First-principles data

compound; space group; system; functional; result
Ni₈GaAs₂; Immm; (001) slab, spin polarization neglected; r2SCAN+rVV10; work function 4.87 eV
Li₂BaGa₃; Cmcm; -; r2SCAN; volume 21.1 Å³ per atom
NaLaCu₂P₂; P3̄m1; -; r2SCAN+rVV10; formation energy -0.83 eV per atom
Ba₃Ti₂O₇; Fmm2; -; r2SCAN; formation energy -3.34 eV per atom
FeCu3Si8P12; P1; -; r2SCAN; "largest atomic moment 2.32 μB; magnetisation 0.00 T; lead of parallel spins over the best other order -8 meV per magnetic atom"
Sb4Te3S3; Pmc21; -; HSE06; calculated band gap 0.60 eV
Hf4GaN2; Cmcm; (130) surface; the study of adsorption in HSE06+D4 (starting from r2SCAN's structures); adsorption energy of H by HSE06+D4 -1.54 eV
Pd2SnSb; P-6m2; -; r2SCAN+rVV10; bulk modulus 125 GPa